DFT (PBEsol) predicts that a neutral N vacancy (site 3 of 3) in Ti6CN5 (P-1) (24-atom cell, from the pure elements) has a formation energy E_f of 2.94 eV.